formula, method, remark, 0 K thermochemical threshold energy [eV]
"dissociative electron ionisation of an isolated SnH2(OH)2 molecule into SnH(OH)2⁺, atomic hydrogen and 2 outgoing electrons", CCSD(T)//ωB97X-D3(BJ), not checked against measurements, 10.76
gas-phase dissociative ionization e⁻ + InMe(OMe)2 → In(OMe)2⁺ + CH3 + 2 e⁻, ωB97M-V//ωB97X-D3(BJ), not checked against measurements, 10.08
gas-phase dissociative ionization e⁻ + Ti(C5Me5)(OMe)3 → Ti(C5Me5)(OMe)2⁺ + OCH3 + 2 e⁻, PBE0-D3(BJ)//ωB97X-D3(BJ), not checked against measurements, 9.31
gas-phase dissociative electron attachment e⁻ + SiF3(NEtMe) → SiF2(NEtMe) + F⁻, ωB97M-V//ωB97X-D3(BJ), not checked against measurements, 3.67
the gas-phase dissociative ionization e⁻ + Rh(C5Me5) → Rh + C5Me5⁺ + 2 e⁻, B2GP-PLYP-D3(BJ)//ωB97X-D3(BJ), not checked against measurements; a ground state's spin is unsure; an atom's spin-orbit lowering may be too small, 9.82
process VF5(g) + e⁻ → VF4(g) + F⁺(g) + 2e⁻, PBE0-D3(BJ)//ωB97X-D3(BJ), not checked against measurements; a structure keeps a stray imaginary mode, 19.95
the gas-phase dissociative ionization e⁻ + Si(NEt2)(OMe)3 → Si(NEt2)(OMe)2⁺ + OCH3 + 2 e⁻, ωB97M-V//ωB97X-D3(BJ), not checked against measurements, 10.69
"dissociative electron ionisation of an isolated CoH2 molecule into CoH⁺, atomic hydrogen and 2 outgoing electrons", r2SCAN-D4//ωB97X-D3(BJ), not checked against measurements, 10.45
dipolar dissociation (DD) channel e⁻ + PbS2 → S⁻ + [PbS]⁺ + e⁻ (gas phase), r2SCAN-D4//ωB97X-D3(BJ), not checked against measurements, 8.58
SiHBrI + I⁻ channel of DEA to gaseous SiHBrI2, CCSD(T)//ωB97X-D3(BJ), not checked against measurements, 0.02
gas-phase reaction e + RuF → Ru⁺ + F + 2e, r2SCAN-D4//ωB97X-D3(BJ), not checked against measurements; an atom's spin-orbit lowering may be too small, 11.89
the gas-phase dissociative electron attachment e⁻ + MoCp2H2 → MoCpH2 + Cp⁻, ωB97M-V//ωB97X-D3(BJ), not checked against measurements, 3.11